Simulation summary

Within r2SCANh, orthorhombic ZnAlON (space group No. 29) is found to have an E$_{form}$ of -1.7 eV atom⁻¹.